Stillinger-Weber (force field) predicts that Zn$_{6}$STe$_{5}$ (space group P3m1) ((10$\bar{1}$0)-plane biaxial strain: -1.5%) has an average volume per atom of 26.4 Å³ per atom.

DFT-PBEsol gives TiNbPd$_{8}$ (space group P4/m) (at 4 gigapascals) an average volume per atom of 14.5 Å³ per atom.